Relaxed structures from a DFT study of these cases:
- a 2-atom Sb cluster on hydroxylated monoclinic HfO2(-111), with 2.3 terminal OH and 2.3 bridging OH per nm²
- a single Sb adatom on hydroxylated monoclinic HfO2(-111), with 2.3 terminal OH and 2.3 bridging OH per nm²
- a 3-atom Sb cluster on hydroxylated monoclinic HfO2(-111), with 2.3 terminal OH and 2.3 bridging OH per nm²
- a 4-atom Sb cluster on hydroxylated monoclinic HfO2(-111), with 2.3 terminal OH and 2.3 bridging OH per nm²
- a 5-atom Sb cluster on hydroxylated monoclinic HfO2(-111), with 2.3 terminal OH and 2.3 bridging OH per nm²
- a 6-atom Sb cluster on hydroxylated monoclinic HfO2(-111), with 2.3 terminal OH and 2.3 bridging OH per nm²

They can include metastable forms and reference structures, such as a clean host or a free molecule. Learned potentials proposed many of the starting structures, and made any amorphous part.

A slab (H12Hf36O78Sb2), relaxed in r2SCAN+rVV10 with the first 45 atoms held:
128
Lattice="11.8704 0 0 -4.9449 11.0328 0 0 0 29.8" pbc="T T F"
H 5.752 0.768 2.002
H 0.146 4.445 2.002
H 6.412 8.123 2.002
O 6.536 0.736 2.554
O 0.931 4.414 2.554
O 7.197 8.091 2.554
H 7.313 2.318 2.788
H 1.708 5.995 2.788
H -3.897 9.673 2.788
O 7.826 3.063 3.194
O 2.221 6.74 3.194
O -3.384 10.418 3.194
O 10.59 0.437 3.717
O 4.985 4.115 3.717
O -0.62 7.792 3.717
O 4.18 0.523 3.891
O -1.425 4.201 3.891
O 4.84 7.878 3.891
O 1.743 1.993 4.308
Hf 9.5 2.306 4.263
O 8.008 5.67 4.308
Hf 3.895 5.984 4.263
O 2.403 9.348 4.308
Hf -1.71 9.662 4.263
Hf 6.26 0.164 4.484
O 8.253 0.694 4.527
Hf 3.756 2.563 4.467
Hf 0.655 3.842 4.484
O 2.648 4.372 4.527
Hf -1.849 6.241 4.467
Hf 6.92 7.519 4.484
O -2.957 8.05 4.527
Hf 4.416 9.918 4.467
Hf 0.508 0.409 4.787
Hf 6.773 4.087 4.787
Hf 1.168 7.764 4.787
O 5.818 2.115 5.187
O 0.212 5.793 5.187
O 6.478 9.47 5.187
O -0.556 2.245 5.378
O 5.71 5.923 5.378
O 0.105 9.6 5.378
O 8.502 3.201 5.728
O 2.897 6.879 5.728
O -2.708 10.556 5.728
O 3.7 2.774 6.434
O -1.904 6.448 6.436
O 4.362 10.128 6.433
O 6.615 0.149 6.783
O 1.009 3.832 6.794
O 7.277 7.5 6.791
O 0.206 0.302 6.941
O 6.468 3.977 6.939
O 0.866 7.654 6.942
Hf 5.492 1.977 7.293
Hf -0.12 5.659 7.302
Hf 6.154 9.334 7.296
Hf 5.996 5.955 7.547
Hf 0.393 9.635 7.545
O 4.221 0.414 7.597
Hf -0.269 2.284 7.56
O -1.383 4.088 7.606
O 4.884 7.77 7.603
O 9.632 1.682 7.689
O 4.016 5.361 7.678
Hf 2.91 7.18 7.745
O -1.579 9.032 7.689
Hf -2.697 10.848 7.748
Hf 8.512 3.493 7.755
Hf 8.362 0.122 7.983
Hf 2.757 3.796 7.986
Hf -2.844 7.468 7.994
O 1.768 1.797 8.348
O 2.435 9.154 8.349
O 8.028 5.467 8.358
O 7.235 1.952 8.499
O 1.631 5.634 8.52
O -3.971 9.307 8.5
O 4.544 2.998 8.847
O 5.207 10.354 8.845
O -1.068 6.644 8.865
O -0.263 2.583 9.602
O 5.972 6.219 9.578
O 0.397 9.936 9.566
O 8.816 3.51 9.928
O 3.222 7.207 9.913
O -2.393 10.884 9.913
O 2.426 3.668 10.093
O -3.186 7.342 10.085
O 3.093 11.023 10.081
Hf 1.49 1.671 10.493
Hf 7.726 5.354 10.502
Hf 2.137 9.054 10.499
O 6.255 8.742 10.746
O 5.6 1.397 10.751
Hf 7.598 1.927 10.814
Hf 4.497 3.208 10.81
Hf 2.01 5.641 10.759
Hf -1.12 6.909 10.844
Hf -3.618 9.281 10.8
Hf 5.157 10.569 10.809
O 0.026 5.082 10.86
O 0.893 7.479 10.872
O 0.246 0.079 10.958
O 6.505 3.772 10.994
Hf -0.591 10.829 11.039
Hf -1.261 3.477 11.087
Hf 5.013 7.153 11.052
O 9.667 1.565 11.416
O 4.034 5.226 11.408
O -1.544 8.935 11.394
O -2.367 5.334 11.527
O 3.264 1.66 11.577
O 3.925 9.023 11.569
O 0.44 2.615 12.062
O 6.681 6.384 12.101
O 1.084 10.059 12.096
H 7.202 7.128 12.507
H 1.598 10.803 12.51
O 7.304 1.337 12.735
O 7.973 8.688 12.725
O 1.812 5.711 12.852
H 0.716 2.829 12.966
H 8.074 1.324 13.31
H -3.117 8.647 13.284
H 2.495 5.317 13.407
Sb -0.212 5.902 13.89
Sb -0.567 3.796 15.24

A slab (H12Hf36O78Sb2), relaxed in r2SCAN+rVV10 with the first 45 atoms held:
128
Lattice="11.8704 0 0 -4.9449 11.0328 0 0 0 29.8" pbc="T T F"
H 5.752 0.768 2.002
H 0.146 4.445 2.002
H 6.412 8.123 2.002
O 6.536 0.736 2.554
O 0.931 4.414 2.554
O 7.197 8.091 2.554
H 7.313 2.318 2.788
H 1.708 5.995 2.788
H -3.897 9.673 2.788
O 7.826 3.063 3.194
O 2.221 6.74 3.194
O -3.384 10.418 3.194
O 10.59 0.437 3.717
O 4.985 4.115 3.717
O -0.62 7.792 3.717
O 4.18 0.523 3.891
O -1.425 4.201 3.891
O 4.84 7.878 3.891
O 1.743 1.993 4.308
Hf 9.5 2.306 4.263
O 8.008 5.67 4.308
Hf 3.895 5.984 4.263
O 2.403 9.348 4.308
Hf -1.71 9.662 4.263
Hf 6.26 0.164 4.484
O 8.253 0.694 4.527
Hf 3.756 2.563 4.467
Hf 0.655 3.842 4.484
O 2.648 4.372 4.527
Hf -1.849 6.241 4.467
Hf 6.92 7.519 4.484
O -2.957 8.05 4.527
Hf 4.416 9.918 4.467
Hf 0.508 0.409 4.787
Hf 6.773 4.087 4.787
Hf 1.168 7.764 4.787
O 5.818 2.115 5.187
O 0.212 5.793 5.187
O 6.478 9.47 5.187
O -0.556 2.245 5.378
O 5.71 5.923 5.378
O 0.105 9.6 5.378
O 8.502 3.201 5.728
O 2.897 6.879 5.728
O -2.708 10.556 5.728
O 3.7 2.771 6.437
O -1.903 6.447 6.434
O 4.36 10.126 6.434
O 6.612 0.15 6.79
O 1.012 3.825 6.792
O 7.273 7.503 6.785
O 0.205 0.299 6.939
O 6.471 3.976 6.941
O 0.867 7.653 6.941
Hf 5.485 1.982 7.305
Hf -0.11 5.654 7.298
Hf 6.151 9.332 7.296
Hf -0.267 2.278 7.547
Hf 5.998 5.955 7.546
Hf 0.393 9.633 7.546
O 4.223 0.412 7.617
O -1.379 4.092 7.611
O 4.883 7.769 7.611
O 9.624 1.682 7.678
Hf 8.515 3.498 7.748
O 4.023 5.358 7.686
O -1.583 9.037 7.678
Hf 2.907 7.171 7.753
Hf -2.7 10.849 7.752
Hf 8.36 0.117 7.984
Hf 2.762 3.791 8.001
Hf -2.849 7.475 7.983
O 1.766 1.793 8.359
O 8.038 5.475 8.351
O 2.431 9.15 8.355
O 7.238 1.952 8.508
O 1.634 5.627 8.509
O -3.976 9.304 8.5
O -1.055 6.682 8.849
O 5.206 10.358 8.849
O 4.543 2.99 8.865
O -0.286 2.537 9.578
O 5.995 6.235 9.572
O 0.385 9.894 9.578
O 8.815 3.529 9.914
O 3.197 7.21 9.923
O -2.414 10.867 9.916
O 2.423 3.654 10.102
O -3.176 7.34 10.083
O 3.08 11.015 10.088
Hf 1.463 1.676 10.51
Hf 7.741 5.369 10.501
Hf 2.132 9.036 10.51
O -0.01 5.072 10.746
O 6.254 8.752 10.745
O 5.6 1.393 10.768
Hf 7.594 1.938 10.774
Hf 1.986 5.606 10.811
Hf -1.11 6.891 10.813
Hf -3.622 9.28 10.81
Hf 5.152 10.568 10.813
Hf 4.481 3.208 10.856
O 6.514 3.78 10.948
O 0.236 0.094 11.006
Hf -1.257 3.472 11.043
Hf 5.007 7.15 11.036
O 0.903 7.453 11.005
Hf -0.606 10.822 11.035
O 9.646 1.57 11.409
O 4.059 5.26 11.391
O -1.545 8.925 11.41
O 3.245 1.632 11.561
O -2.341 5.343 11.572
O 3.922 9.024 11.575
O 0.414 2.71 12.101
O 6.682 6.383 12.095
O 1.077 10.067 12.107
H 0.933 3.454 12.507
H 7.197 7.123 12.512
H 1.585 10.801 12.523
O 1.706 5.01 12.733
O 7.965 8.685 12.732
O 7.29 1.458 12.762
H 8.074 1.45 13.322
H 2.477 4.977 13.306
H -3.125 8.653 13.292
Sb 5.441 3.168 13.996
Sb 6.276 3.894 16.212

A slab (H12Hf36O78Sb2), relaxed in PBEsol with the first 45 atoms held:
128
Lattice="11.8704 0 0 -4.9449 11.0328 0 0 0 29.8" pbc="T T F"
H 5.752 0.768 2.002
H 0.146 4.445 2.002
H 6.412 8.123 2.002
O 6.536 0.736 2.554
O 0.931 4.414 2.554
O 7.197 8.091 2.554
H 7.313 2.318 2.788
H 1.708 5.995 2.788
H -3.897 9.673 2.788
O 7.826 3.063 3.194
O 2.221 6.74 3.194
O -3.384 10.418 3.194
O 10.59 0.437 3.717
O 4.985 4.115 3.717
O -0.62 7.792 3.717
O 4.18 0.523 3.891
O -1.425 4.201 3.891
O 4.84 7.878 3.891
O 1.743 1.993 4.308
Hf 9.5 2.306 4.263
O 8.008 5.67 4.308
Hf 3.895 5.984 4.263
O 2.403 9.348 4.308
Hf -1.71 9.662 4.263
Hf 6.26 0.164 4.484
O 8.253 0.694 4.527
Hf 3.756 2.563 4.467
Hf 0.655 3.842 4.484
O 2.648 4.372 4.527
Hf -1.849 6.241 4.467
Hf 6.92 7.519 4.484
O -2.957 8.05 4.527
Hf 4.416 9.918 4.467
Hf 0.508 0.409 4.787
Hf 6.773 4.087 4.787
Hf 1.168 7.764 4.787
O 5.818 2.115 5.187
O 0.212 5.793 5.187
O 6.478 9.47 5.187
O -0.556 2.245 5.378
O 5.71 5.923 5.378
O 0.105 9.6 5.378
O 8.502 3.201 5.728
O 2.897 6.879 5.728
O -2.708 10.556 5.728
O 3.697 2.767 6.44
O -1.901 6.451 6.431
O 4.365 10.131 6.43
O 6.607 0.158 6.8
O 1.014 3.829 6.793
O 7.276 7.512 6.784
O 0.205 0.299 6.933
O 6.474 3.977 6.938
O 0.869 7.654 6.942
Hf 5.472 1.985 7.31
Hf -0.106 5.651 7.288
Hf 6.153 9.33 7.287
Hf -0.269 2.284 7.532
Hf 6.001 5.961 7.541
O 4.22 0.41 7.624
O -1.385 4.093 7.594
O 4.88 7.77 7.59
Hf 0.396 9.638 7.571
O 9.62 1.685 7.675
Hf 8.511 3.504 7.742
O 4.027 5.36 7.685
Hf 2.905 7.169 7.749
O -1.583 9.043 7.686
Hf -2.7 10.85 7.756
Hf 8.362 0.117 7.977
Hf 2.776 3.794 8.013
Hf -2.845 7.482 7.98
O 8.033 5.48 8.341
O 2.44 9.152 8.339
O 1.741 1.795 8.355
O 7.236 1.954 8.516
O 1.636 5.622 8.513
O -3.972 9.314 8.505
O -1.057 6.674 8.836
O 5.204 10.354 8.84
O 4.546 2.988 8.879
O -0.322 2.537 9.571
O 5.992 6.261 9.561
O 0.39 9.865 9.605
O 8.812 3.532 9.902
O 3.201 7.204 9.914
O -2.408 10.899 9.945
O 2.426 3.653 10.097
O -3.182 7.342 10.066
O 3.08 11.018 10.077
Hf 1.402 1.685 10.482
Hf 7.736 5.387 10.489
Hf 2.131 9.016 10.49
Hf 7.583 1.95 10.712
O -0.014 5.065 10.744
O 6.261 8.767 10.747
O 5.582 1.398 10.789
Hf 1.985 5.602 10.797
Hf -1.114 6.888 10.796
Hf -3.609 9.289 10.797
Hf 5.14 10.563 10.801
Hf 4.495 3.255 10.904
O 6.511 3.795 10.89
O 0.218 0.099 11.007
Hf -1.27 3.483 11.049
Hf 5.017 7.163 11.037
O 0.907 7.428 11.009
Hf -0.604 10.821 11.115
O 9.588 1.575 11.43
O 4.054 5.277 11.402
O -1.55 8.895 11.375
O 3.17 1.68 11.592
O -2.345 5.346 11.559
O 3.931 9.023 11.56
O 0.393 2.723 12.081
O 6.697 6.408 12.075
O 1.141 10.004 12.081
H 0.94 3.514 12.459
H 7.23 7.189 12.469
H 1.591 10.694 12.614
O 1.702 4.886 12.694
O 7.966 8.626 12.704
O 7.273 1.606 12.805
H 2.501 4.764 13.237
H 8.108 1.603 13.311
H -3.103 8.601 13.253
Sb 3.558 1.121 13.776
Sb 5.654 2.711 13.933

A slab (H12Hf36O78Sb2), relaxed in rev-vdW-DF2 with the first 45 atoms held:
128
Lattice="11.8704 0 0 -4.9449 11.0328 0 0 0 29.8" pbc="T T F"
H 5.752 0.768 2.002
H 0.146 4.445 2.002
H 6.412 8.123 2.002
O 6.536 0.736 2.554
O 0.931 4.414 2.554
O 7.197 8.091 2.554
H 7.313 2.318 2.788
H 1.708 5.995 2.788
H -3.897 9.673 2.788
O 7.826 3.063 3.194
O 2.221 6.74 3.194
O -3.384 10.418 3.194
O 10.59 0.437 3.717
O 4.985 4.115 3.717
O -0.62 7.792 3.717
O 4.18 0.523 3.891
O -1.425 4.201 3.891
O 4.84 7.878 3.891
O 1.743 1.993 4.308
Hf 9.5 2.306 4.263
O 8.008 5.67 4.308
Hf 3.895 5.984 4.263
O 2.403 9.348 4.308
Hf -1.71 9.662 4.263
Hf 6.26 0.164 4.484
O 8.253 0.694 4.527
Hf 3.756 2.563 4.467
Hf 0.655 3.842 4.484
O 2.648 4.372 4.527
Hf -1.849 6.241 4.467
Hf 6.92 7.519 4.484
O -2.957 8.05 4.527
Hf 4.416 9.918 4.467
Hf 0.508 0.409 4.787
Hf 6.773 4.087 4.787
Hf 1.168 7.764 4.787
O 5.818 2.115 5.187
O 0.212 5.793 5.187
O 6.478 9.47 5.187
O -0.556 2.245 5.378
O 5.71 5.923 5.378
O 0.105 9.6 5.378
O 8.502 3.201 5.728
O 2.897 6.879 5.728
O -2.708 10.556 5.728
O -1.907 6.447 6.447
O 4.358 10.126 6.446
O 3.692 2.764 6.456
O 6.611 0.156 6.815
O 1.017 3.824 6.809
O 7.279 7.507 6.8
O 0.202 0.295 6.952
O 6.471 3.971 6.958
O 0.865 7.65 6.961
Hf 5.473 1.986 7.331
Hf -0.107 5.654 7.311
Hf 6.154 9.331 7.309
Hf -0.271 2.279 7.56
O -1.386 4.09 7.625
Hf 6 5.956 7.569
O 4.88 7.767 7.624
Hf 0.395 9.634 7.6
O 4.219 0.408 7.653
O 9.616 1.676 7.685
O 4.024 5.349 7.697
O -1.584 9.032 7.698
Hf 8.509 3.495 7.761
Hf 2.902 7.161 7.768
Hf -2.701 10.841 7.775
Hf 8.36 0.104 8.008
Hf 2.77 3.783 8.044
Hf -2.848 7.47 8.014
O 1.747 1.788 8.388
O 8.035 5.473 8.375
O 2.44 9.146 8.372
O 1.631 5.616 8.547
O -3.977 9.306 8.54
O 7.23 1.947 8.559
O 4.548 2.981 8.922
O -1.055 6.67 8.88
O 5.209 10.351 8.884
O -0.328 2.513 9.615
O 5.985 6.237 9.606
O 0.383 9.857 9.65
O 8.817 3.52 9.94
O 3.204 7.194 9.952
O -2.403 10.884 9.985
O -3.186 7.329 10.122
O 3.076 11.004 10.128
O 2.418 3.642 10.151
Hf 1.412 1.668 10.528
Hf 7.738 5.37 10.538
Hf 2.131 9.007 10.539
Hf 7.581 1.936 10.777
O -0.017 5.043 10.784
O 6.259 8.743 10.787
O 5.581 1.381 10.855
Hf 1.98 5.591 10.867
Hf -1.115 6.875 10.856
Hf -3.612 9.275 10.869
Hf 5.142 10.549 10.859
Hf 4.489 3.237 10.957
O 6.509 3.781 10.953
O 0.219 0.088 11.069
Hf -1.276 3.464 11.109
Hf 5.008 7.145 11.096
O 0.902 7.42 11.061
Hf -0.61 10.806 11.184
O -1.55 8.881 11.449
O 9.592 1.558 11.495
O 4.052 5.261 11.468
O -2.352 5.326 11.639
O 3.927 9.006 11.638
O 3.167 1.661 11.661
O 0.39 2.692 12.16
O 6.689 6.374 12.154
O 1.14 9.977 12.155
H 0.921 3.452 12.565
H 7.21 7.126 12.575
H 1.598 10.628 12.724
O 1.689 4.954 12.792
O 7.957 8.681 12.801
O 7.289 1.635 12.89
H 8.122 1.623 13.395
H 2.47 4.875 13.364
H -3.132 8.682 13.378
Sb 3.569 1.105 13.905
Sb 5.651 2.739 14.048

A slab (H12Hf36O78Sb2), relaxed in PBEsol with the first 45 atoms held:
128
Lattice="11.8704 0 0 -4.9449 11.0328 0 0 0 29.8" pbc="T T F"
H 5.752 0.768 2.002
H 0.146 4.445 2.002
H 6.412 8.123 2.002
O 6.536 0.736 2.554
O 0.931 4.414 2.554
O 7.197 8.091 2.554
H 7.313 2.318 2.788
H 1.708 5.995 2.788
H -3.897 9.673 2.788
O 7.826 3.063 3.194
O 2.221 6.74 3.194
O -3.384 10.418 3.194
O 10.59 0.437 3.717
O 4.985 4.115 3.717
O -0.62 7.792 3.717
O 4.18 0.523 3.891
O -1.425 4.201 3.891
O 4.84 7.878 3.891
O 1.743 1.993 4.308
Hf 9.5 2.306 4.263
O 8.008 5.67 4.308
Hf 3.895 5.984 4.263
O 2.403 9.348 4.308
Hf -1.71 9.662 4.263
Hf 6.26 0.164 4.484
O 8.253 0.694 4.527
Hf 3.756 2.563 4.467
Hf 0.655 3.842 4.484
O 2.648 4.372 4.527
Hf -1.849 6.241 4.467
Hf 6.92 7.519 4.484
O -2.957 8.05 4.527
Hf 4.416 9.918 4.467
Hf 0.508 0.409 4.787
Hf 6.773 4.087 4.787
Hf 1.168 7.764 4.787
O 5.818 2.115 5.187
O 0.212 5.793 5.187
O 6.478 9.47 5.187
O -0.556 2.245 5.378
O 5.71 5.923 5.378
O 0.105 9.6 5.378
O 8.502 3.201 5.728
O 2.897 6.879 5.728
O -2.708 10.556 5.728
O 3.701 2.78 6.433
O -1.903 6.452 6.434
O 4.364 10.133 6.431
O 6.615 0.154 6.783
O 1.009 3.835 6.795
O 7.277 7.503 6.791
O 0.209 0.304 6.939
O 6.472 3.978 6.936
O 0.869 7.655 6.939
Hf 5.49 1.975 7.286
Hf -0.12 5.655 7.295
Hf 6.154 9.33 7.288
Hf 5.999 5.96 7.545
Hf 0.397 9.639 7.543
O 4.217 0.415 7.585
Hf -0.266 2.289 7.561
O -1.386 4.089 7.596
O 4.88 7.77 7.592
O 9.633 1.686 7.696
O 4.018 5.364 7.687
Hf 2.904 7.18 7.747
O -1.577 9.035 7.697
Hf -2.701 10.849 7.749
Hf 8.508 3.495 7.757
Hf 8.364 0.127 7.983
Hf 2.757 3.803 7.991
Hf -2.841 7.472 7.994
O 2.429 9.157 8.349
O 1.763 1.799 8.351
O 8.022 5.469 8.36
O 7.234 1.953 8.502
O 1.631 5.635 8.518
O -3.972 9.306 8.502
O 4.542 2.994 8.842
O 5.207 10.35 8.838
O -1.067 6.638 8.86
O -0.261 2.601 9.602
O 5.971 6.234 9.575
O 0.394 9.952 9.561
O 8.816 3.516 9.93
O 3.219 7.212 9.915
O -2.395 10.887 9.913
O 2.429 3.675 10.094
O -3.18 7.346 10.078
O 3.097 11.028 10.072
Hf 1.49 1.671 10.493
Hf 7.72 5.361 10.505
Hf 2.132 9.063 10.5
O 5.601 1.409 10.761
Hf 7.6 1.934 10.801
Hf 4.493 3.209 10.803
Hf 2.019 5.653 10.76
Hf -1.122 6.911 10.838
O 6.256 8.752 10.752
Hf -3.615 9.286 10.788
Hf 5.154 10.57 10.799
O 0.031 5.091 10.88
O 0.889 7.487 10.871
O 0.247 0.079 10.96
O 6.505 3.776 11.002
Hf -0.585 10.832 11.043
Hf -1.26 3.481 11.095
Hf 5.018 7.157 11.056
O 9.66 1.57 11.419
O 4.034 5.229 11.41
O -1.548 8.941 11.399
O -2.365 5.341 11.522
O 3.266 1.664 11.569
O 3.928 9.031 11.558
O 0.436 2.606 12.056
O 6.69 6.406 12.089
O 1.094 10.083 12.083
H 7.226 7.194 12.47
H 1.625 10.87 12.473
O 7.302 1.26 12.708
O 7.973 8.612 12.7
O 1.828 5.749 12.851
H 0.673 2.804 12.99
H -3.09 8.539 13.235
H 8.101 1.212 13.259
H 2.498 5.3 13.397
Sb -0.217 5.85 13.838
Sb -0.522 3.734 15.197

A slab (H12Hf36O78Sb2), relaxed in rev-vdW-DF2 with the first 45 atoms held:
128
Lattice="11.8704 0 0 -4.9449 11.0328 0 0 0 29.8" pbc="T T F"
H 5.752 0.768 2.002
H 0.146 4.445 2.002
H 6.412 8.123 2.002
O 6.536 0.736 2.554
O 0.931 4.414 2.554
O 7.197 8.091 2.554
H 7.313 2.318 2.788
H 1.708 5.995 2.788
H -3.897 9.673 2.788
O 7.826 3.063 3.194
O 2.221 6.74 3.194
O -3.384 10.418 3.194
O 10.59 0.437 3.717
O 4.985 4.115 3.717
O -0.62 7.792 3.717
O 4.18 0.523 3.891
O -1.425 4.201 3.891
O 4.84 7.878 3.891
O 1.743 1.993 4.308
Hf 9.5 2.306 4.263
O 8.008 5.67 4.308
Hf 3.895 5.984 4.263
O 2.403 9.348 4.308
Hf -1.71 9.662 4.263
Hf 6.26 0.164 4.484
O 8.253 0.694 4.527
Hf 3.756 2.563 4.467
Hf 0.655 3.842 4.484
O 2.648 4.372 4.527
Hf -1.849 6.241 4.467
Hf 6.92 7.519 4.484
O -2.957 8.05 4.527
Hf 4.416 9.918 4.467
Hf 0.508 0.409 4.787
Hf 6.773 4.087 4.787
Hf 1.168 7.764 4.787
O 5.818 2.115 5.187
O 0.212 5.793 5.187
O 6.478 9.47 5.187
O -0.556 2.245 5.378
O 5.71 5.923 5.378
O 0.105 9.6 5.378
O 8.502 3.201 5.728
O 2.897 6.879 5.728
O -2.708 10.556 5.728
O 3.695 2.775 6.448
O 4.358 10.129 6.447
O -1.908 6.448 6.45
O 6.619 0.15 6.799
O 1.013 3.831 6.811
O 7.28 7.5 6.808
O 0.206 0.299 6.958
O 6.468 3.974 6.955
O 0.866 7.65 6.96
Hf 5.491 1.976 7.308
Hf -0.12 5.658 7.318
Hf 6.154 9.333 7.311
O 4.217 0.412 7.619
Hf -0.266 2.283 7.585
O -1.386 4.086 7.628
Hf 5.998 5.955 7.573
O 4.88 7.768 7.626
Hf 0.396 9.635 7.571
O 9.632 1.677 7.709
O 4.016 5.355 7.7
O -1.579 9.025 7.712
Hf 8.506 3.486 7.774
Hf 2.903 7.172 7.766
Hf -2.703 10.841 7.768
Hf 8.36 0.116 8.017
Hf 2.755 3.79 8.023
Hf -2.846 7.461 8.028
O 1.766 1.792 8.385
O 8.026 5.463 8.392
O 2.432 9.151 8.382
O 7.23 1.946 8.536
O -3.976 9.3 8.539
O 1.625 5.628 8.557
O 4.547 2.99 8.885
O -1.066 6.634 8.903
O 5.211 10.347 8.883
O -0.27 2.575 9.642
O 5.966 6.213 9.62
O 0.387 9.929 9.607
O 8.818 3.504 9.966
O 3.223 7.202 9.952
O -2.391 10.877 9.954
O 2.424 3.661 10.144
O -3.186 7.333 10.136
O 3.093 11.017 10.128
Hf 1.489 1.663 10.546
Hf 2.136 9.046 10.548
Hf 7.724 5.346 10.552
O 5.602 1.386 10.807
Hf 2.013 5.639 10.826
O 6.255 8.732 10.799
Hf 7.599 1.921 10.876
Hf 4.494 3.196 10.861
O 0.025 5.074 10.925
Hf -1.123 6.894 10.894
O 0.885 7.475 10.925
Hf -3.617 9.274 10.861
Hf 5.155 10.558 10.86
O 0.245 0.074 11.024
Hf -1.264 3.466 11.143
O 6.505 3.765 11.062
Hf 5.01 7.139 11.117
Hf -0.592 10.815 11.103
O 9.664 1.558 11.49
O 4.041 5.213 11.47
O -1.548 8.923 11.467
O 3.261 1.649 11.649
O -2.371 5.32 11.603
O 3.923 9.013 11.637
O 0.437 2.605 12.133
O 6.684 6.375 12.169
O 1.088 10.05 12.162
H 7.208 7.132 12.58
H 1.608 10.806 12.581
O 7.298 1.319 12.808
O 7.961 8.676 12.799
O 1.841 5.751 12.917
H 0.721 2.832 13.042
H 8.076 1.299 13.388
H -3.121 8.634 13.365
H 2.525 5.337 13.473
Sb -0.22 5.925 14.024
Sb -0.513 3.796 15.385

A slab (H12Hf36O78Sb3, net moment 1 μB), relaxed in r2SCAN+rVV10 with the first 45 atoms held:
129
Lattice="11.8704 0 0 -4.9449 11.0328 0 0 0 29.8" pbc="T T F"
H 5.752 0.768 2.002
H 0.146 4.445 2.002
H 6.412 8.123 2.002
O 6.536 0.736 2.554
O 0.931 4.414 2.554
O 7.197 8.091 2.554
H 7.313 2.318 2.788
H 1.708 5.995 2.788
H -3.897 9.673 2.788
O 7.826 3.063 3.194
O 2.221 6.74 3.194
O -3.384 10.418 3.194
O 10.59 0.437 3.717
O 4.985 4.115 3.717
O -0.62 7.792 3.717
O 4.18 0.523 3.891
O -1.425 4.201 3.891
O 4.84 7.878 3.891
O 1.743 1.993 4.308
Hf 9.5 2.306 4.263
O 8.008 5.67 4.308
Hf 3.895 5.984 4.263
O 2.403 9.348 4.308
Hf -1.71 9.662 4.263
Hf 6.26 0.164 4.484
O 8.253 0.694 4.527
Hf 3.756 2.563 4.467
Hf 0.655 3.842 4.484
O 2.648 4.372 4.527
Hf -1.849 6.241 4.467
Hf 6.92 7.519 4.484
O -2.957 8.05 4.527
Hf 4.416 9.918 4.467
Hf 0.508 0.409 4.787
Hf 6.773 4.087 4.787
Hf 1.168 7.764 4.787
O 5.818 2.115 5.187
O 0.212 5.793 5.187
O 6.478 9.47 5.187
O -0.556 2.245 5.378
O 5.71 5.923 5.378
O 0.105 9.6 5.378
O 8.502 3.201 5.728
O 2.897 6.879 5.728
O -2.708 10.556 5.728
O 3.703 2.771 6.442
O -1.905 6.445 6.434
O 4.359 10.121 6.434
O 6.61 0.165 6.797
O 1.012 3.824 6.794
O 7.274 7.5 6.779
O 0.2 0.296 6.939
O 6.472 3.97 6.946
O 0.862 7.654 6.944
Hf 5.476 1.988 7.311
Hf -0.11 5.66 7.297
Hf 6.154 9.33 7.291
Hf -0.272 2.279 7.54
Hf 5.996 5.955 7.548
O 4.217 0.412 7.615
O -1.384 4.091 7.609
O 4.885 7.766 7.615
Hf 0.385 9.643 7.569
O 9.612 1.684 7.669
Hf 8.516 3.501 7.745
O 4.025 5.354 7.681
Hf 2.907 7.167 7.746
O -1.583 9.036 7.68
Hf -2.697 10.841 7.759
Hf 8.36 0.111 7.979
Hf 2.767 3.787 8.009
Hf -2.851 7.47 7.983
O 8.038 5.477 8.349
O 2.432 9.157 8.333
O 1.762 1.791 8.352
O 7.226 1.954 8.547
O 1.634 5.628 8.502
O -3.979 9.297 8.499
O -1.065 6.682 8.84
O 5.205 10.361 8.838
O 4.549 2.98 8.888
O -0.311 2.521 9.572
O 5.993 6.215 9.577
O 0.39 9.924 9.606
O 8.808 3.527 9.909
O 3.203 7.213 9.904
O -2.41 10.85 9.927
O 2.408 3.663 10.096
O -3.183 7.33 10.087
O 3.088 11.015 10.089
Hf 1.446 1.67 10.486
Hf 7.733 5.369 10.509
Hf 2.133 9.026 10.477
Hf 7.575 1.948 10.736
O -0.021 5.061 10.714
O 6.255 8.744 10.722
Hf 1.976 5.611 10.794
Hf -1.118 6.889 10.807
Hf -3.62 9.277 10.809
Hf 5.157 10.552 10.8
O 5.624 1.394 10.903
Hf 4.474 3.225 10.896
O 0.226 0.087 11.005
Hf -1.26 3.481 11.037
O 6.518 3.773 10.991
Hf 5 7.15 11.034
O 0.892 7.44 10.953
Hf -0.621 10.827 11.13
O 9.627 1.568 11.426
O 4.043 5.274 11.38
O -1.547 8.903 11.405
O 3.223 1.649 11.475
O -2.347 5.335 11.578
O 3.926 9.017 11.569
O 0.403 2.709 12.094
O 6.676 6.389 12.099
O 1.126 9.956 12.085
H 0.919 3.451 12.501
H 7.189 7.129 12.516
O 1.655 5.057 12.72
O 7.952 8.709 12.735
H 1.624 10.558 12.652
O 7.536 1.46 12.88
H 8.494 1.38 13.024
H 2.409 5.039 13.317
H -3.146 8.703 13.308
Sb 4.469 3.239 14.248
Sb 4.142 0.51 14.412
Sb 6.644 1.658 14.84
